Within harmonic transition-state theory on rev-vdW-DF2, the reaction Zr(CH3O)(MeCp)2* → Zr(CH3O)(MeCp)* + (MeCp)* on Si-terminated ZrSi2(021) (axes c < a < b) (remark: this method missed its lab check on barriers; a much lower path may exist) is found to have a log₁₀ of the forward rate constant k<sub>f</sub> (s⁻¹) at 200 °C of 1.7, a log₁₀ of the forward rate constant k<sub>f</sub> (s⁻¹) at 300 °C of 3.7, a log₁₀ of the forward rate constant k<sub>f</sub> (s⁻¹) at 400 °C of 5.1 and a common logarithm of the rate constant of the back reaction in s⁻¹ per site, at 300 °C and unit coverages of -2.6. Within harmonic transition-state theory on RPBE//rev-vdW-DF2, the reaction ZrCp2Cl* + Al(CH3)3Cl* → Zr(CH3)Cp2Cl* + Al(CH3)2Cl* on Al-terminated D023-ZrAl3(110) (remark: a lower minimum lies just before the saddle; only an estimate, as no saddle converged) is found to have a log₁₀(k<sub>1</sub>/s⁻¹), forward step, per site with θ = 1 for each adsorbed reactant, T = 200 °C of 0.6, a log₁₀(k<sub>1</sub>/s⁻¹), forward step, per site with θ = 1 for each adsorbed reactant, T = 300 °C of 2.6 and a log₁₀(k<sub>1</sub>/s⁻¹), forward step, per site with θ = 1 for each adsorbed reactant, T = 400 °C of 4.1. Within harmonic transition-state theory on optB88-vdW//rev-vdW-DF2, the reaction SiH3N(CH3)2* → SiH2N(CH3)2* + H* on Si-terminated C54-TiSi2(111) precovered with 10.3 Cl per nm² (1.36 nm² cell) (remark: the same calculation in rev-vdW-DF2 missed its lab check on clean surfaces' barriers; the surface itself rearranges; the layer rearranges into a lower form than its reference; it may split as it lands; the layer has a lower arrangement that the search missed; counts from the reactant's rearranged layer; the top may be too high, as its layer is in a higher form than the reactant's; may include a further rebuilding of the surface; may be too fast, as any rise to the separated fragments isn't counted) is found to have a log₁₀ of the forward rate constant k<sub>f</sub> (s⁻¹) at 200 °C of -5.3, a log₁₀ of the forward rate constant k<sub>f</sub> (s⁻¹) at 300 °C of -2.1 and a log₁₀ of the forward rate constant k<sub>f</sub> (s⁻¹) at 400 °C of 0.1. Within harmonic transition-state theory on RPBE//rev-vdW-DF2, the reaction Ti(CH3CH(CH2)CH3)CpCl2* → Ti(CH3C(CH2)CH3)CpCl2* + H* on Al-terminated Al3Ti(110) (remark: an adsorbate's ring lies on the surface, and has nearly left its metal; the barrier may be too low, as DFT didn't follow the whole path) is found to have a log₁₀ of the forward rate constant k<sub>f</sub> (s⁻¹) at 200 °C of 6.4, a log₁₀ of the forward rate constant k<sub>f</sub> (s⁻¹) at 300 °C of 7.5 and a log₁₀ of the forward rate constant k<sub>f</sub> (s⁻¹) at 400 °C of 8.3. Within harmonic transition-state theory on rev-vdW-DF2, the F-transfer step from adsorbed AlHF<sub>2</sub> to the Ir(111) surface, AlHF<sub>2</sub>* → AlHF* + F* (remark: this method missed its lab check on barriers; a bond is so stretched that an adsorbate may be little more than its pieces; no saddle was found on the path) is found to have a log₁₀ of the forward rate constant k<sub>f</sub> (s⁻¹) at 200 °C of 1.2, a log₁₀ of the forward rate constant k<sub>f</sub> (s⁻¹) at 300 °C of 3.3 and a log₁₀ of the forward rate constant k<sub>f</sub> (s⁻¹) at 400 °C of 4.9. the reaction CH3OH* → CH3* + OH* on Ru(0001) precovered with 11.8 F per nm² (1.02 nm² cell) was studied in harmonic transition-state theory on rev-vdW-DF2 (remark: this method missed its lab check on clean surfaces' barriers), where its log₁₀ of the forward rate constant k<sub>f</sub> (s⁻¹) at 200 °C equals -12.6, its log₁₀ of the forward rate constant k<sub>f</sub> (s⁻¹) at 300 °C equals -8.2, its log₁₀ of the forward rate constant k<sub>f</sub> (s⁻¹) at 400 °C equals -5.1, its common logarithm of the rate constant of the back reaction in s⁻¹ per site, at 300 °C and unit coverages equals 1.0 and its log10 γ (reaction probability per gas-phase collision with the surface, no blocking by the layer, 300 °C) equals -13.3. the CH<sub>2</sub>NH<sub>2</sub>* → CHNH<sub>2</sub>* + H* step on the (001) face of Al/Cu-terminated η2-CuAl, indexed with b < c < a was studied in harmonic transition-state theory on r2SCAN+rVV10//rev-vdW-DF2 (remark: the same calculation in rev-vdW-DF2 missed its lab check on barriers; a much lower path may exist), where its log₁₀ of the forward rate constant k<sub>f</sub> (s⁻¹) at 200 °C equals -4.3, its log₁₀ of the forward rate constant k<sub>f</sub> (s⁻¹) at 300 °C equals -1.1, its log₁₀ of the forward rate constant k<sub>f</sub> (s⁻¹) at 400 °C equals 1.2 and its common logarithm of the rate constant of the back reaction in s⁻¹ per site, at 300 °C and unit coverages equals 6.8. the reaction CCCHCCC* → CCHCC* + C2* on Al/Ir-terminated IrAl(110) precovered with 15.6 Al per nm² (1.02 nm² cell) was studied in harmonic transition-state theory on RPBE//rev-vdW-DF2 (remark: the surface itself rearranges; an adsorbed state may be short-lived; the barrier may be too high, as the path starts above the reactants' lowest state), where its log₁₀ of the forward rate constant k<sub>f</sub> (s⁻¹) at 200 °C equals -7.2, its log₁₀ of the forward rate constant k<sub>f</sub> (s⁻¹) at 300 °C equals -3.5, its log₁₀ of the forward rate constant k<sub>f</sub> (s⁻¹) at 400 °C equals -1.0 and its common logarithm of the rate constant of the back reaction in s⁻¹ per site, at 300 °C and unit coverages equals -0.7. the reaction Al(CH3)2Cl* → Al(CH3)Cl* + CH3* on Al-terminated RuAl(100) precovered with 2.5 acac per nm² (1.61 nm² cell, acac: acetylacetonate) was studied in harmonic transition-state theory on optB88-vdW//rev-vdW-DF2 (remark: the same calculation in rev-vdW-DF2 missed its lab check on clean surfaces' barriers; the saddle has no imaginary mode on a rigid slab; may be too fast, as any rise to the separated fragments isn't counted), where its log₁₀ of the forward rate constant k<sub>f</sub> (s⁻¹) at 200 °C equals -0.1, its log₁₀ of the forward rate constant k<sub>f</sub> (s⁻¹) at 300 °C equals 1.9 and its log₁₀ of the forward rate constant k<sub>f</sub> (s⁻¹) at 400 °C equals 3.4. the reaction Mo(CH2CHCH2)Cp(CO)2* → Mo(cyclo[CCHCHCHCH])(CH2CHCH2)(CO)2* + H* on Mo(110) precovered with 11.4 O per nm² (A = 1.75 nm²) was studied in harmonic transition-state theory on optB88-vdW//rev-vdW-DF2 (remark: the same calculation in rev-vdW-DF2 missed its lab check on clean surfaces' barriers; the layer rearranges into a higher form than its reference, and a lower one may exist; the layer has a lower arrangement that the search missed; may be too fast, as any rise to the separated fragments isn't counted), where its log₁₀ of the forward rate constant k<sub>f</sub> (s⁻¹) at 200 °C equals -5.6, its log₁₀ of the forward rate constant k<sub>f</sub> (s⁻¹) at 300 °C equals -2.4 and its log₁₀ of the forward rate constant k<sub>f</sub> (s⁻¹) at 400 °C equals -0.1. Within harmonic transition-state theory on rev-vdW-DF2, the elementary step CNH<sub>2</sub>* + * → CNH* + H* on Mo<sub>5</sub>Si<sub>3</sub>(110) with Si termination (remark: this method missed its lab check on barriers) is found to have a log₁₀ of the forward rate constant k<sub>f</sub> (s⁻¹) at 200 °C of -1.6, a log₁₀ of the forward rate constant k<sub>f</sub> (s⁻¹) at 300 °C of 0.9, a log₁₀ of the forward rate constant k<sub>f</sub> (s⁻¹) at 400 °C of 2.6 and a common logarithm of the rate constant of the back reaction in s⁻¹ per site, at 300 °C and unit coverages of 3.1. Within harmonic transition-state theory on RPBE//rev-vdW-DF2, the surface reaction Al(CH<sub>3</sub>)<sub>3</sub>(ads) → Al(CH<sub>3</sub>)<sub>2</sub>(ads) + CH<sub>3</sub>(ads) on Rh(211) at an initial CH<sub>3</sub> coverage of 7.5 nm⁻² (A = 1.07 nm²) (remark: an adsorbed state may be short-lived; it may split as it lands; the layer rearranges into a higher form than its reference, and a lower one may exist; may be too fast, as any rise to the separated fragments isn't counted; the reactant is unbound in this method, so this means little) is found to have a log₁₀ of the forward rate constant k<sub>f</sub> (s⁻¹) at 200 °C of -18.9, a log₁₀ of the forward rate constant k<sub>f</sub> (s⁻¹) at 300 °C of -13.9 and a log₁₀ of the forward rate constant k<sub>f</sub> (s⁻¹) at 400 °C of -10.5.